| crystal | system | method | remark | EB(Ru 3d5/2) (EF = 0, calibrated to one experimental line) [eV] | Ru 3d5/2 BE shift from the substrate signal [eV] | initial-state Ru 3d5/2 chemical shift referenced to the substrate signal [eV] | final-state (screening) contribution to the Ru 3d5/2 binding energy shift from the substrate line [eV] |
|---|---|---|---|---|---|---|---|
| pristine Ru(0001) | Ru atom (bonded to H and 6 C, and to 3 Ru of the surface) of intact adsorbed RuCp2, adsorbate coverage of 0.99 per nm² | r²SCAN ΔSCF on r²SCAN+rVV10 geometries | its lab check passed, but had no case like this; partly dissociated, with a bond stretched by over 18%; less sure for a transition metal in a compound | 279.91 | -0.09 | -0.11 | 0.02 |